compound & symmetry & functional & result \\
\hline
Pd7Pt4Cu & P-3m1 & r²SCAN & 4d orbital population per Pd atom (occupied states) 9.3; occupied Pd 4d band center relative to the Fermi level -2.64 eV; 5d orbital population per Pt atom (occupied states) 8.9; occupied Pt 5d band center relative to the Fermi level -3.24 eV; 3d orbital population per Cu atom (occupied states) 9.8; occupied Cu 3d band center relative to the Fermi level -2.16 eV \\
TiAu8Zn2 & C2/m, No. 12 & r²SCAN & 3d orbital population per Ti atom (occupied states) 2.9; occupied Ti 3d band center relative to the Fermi level -2.27 eV; 5d orbital population per Au atom (occupied states) 9.7; occupied Au 5d band center relative to the Fermi level -4.97 eV; 3d orbital population per Zn atom (occupied states) 10; occupied Zn 3d band center relative to the Fermi level -7.85 eV \\
Cs2Gd6N2Te7 & C2/m, No. 12 & r2SCAN+rVV10 & 2p orbital population per N atom (occupied states) 4.0; nitrogen 2p band centre (filled states only, valence band top at zero) -2.14 eV; 5s orbital population per Te atom (occupied states) 1.7; tellurium 5s band centre (filled states only, valence band top at zero) -10.37 eV; 5p orbital population per Te atom (occupied states) 4.7; tellurium 5p band centre (filled states only, valence band top at zero) -1.84 eV \\
La6Au5In & Immm, No. 71 & r²SCAN & 5s orbital population per In atom (occupied states) 1.2; occupied In 5s band center relative to the Fermi level -5.43 eV; 5p orbital population per In atom (occupied states) 2.2; occupied In 5p band center relative to the Fermi level -1.57 eV \\